Crystal; System; Functional; Remark; Overall barrier (largest rise from any state to a later one, desorption included) [eV]
(0001)-oriented α-quartz (SiO₂) with 9.7 × 10¹⁴ geminal surface hydroxyls per cm²; "etch step (*O)SiF3 + NH3(g) → *OH + SiF3(NH2)(g) (NH3 breaking the last Si-O back bond; once the site has reacted with 1 HF), simulation box with 1.44 nm² in-plane area"; r2SCAN+rVV10; "this method missed its lab check on barriers; a better way to the gas may need less; a higher saddle may lie on the way"; 1.71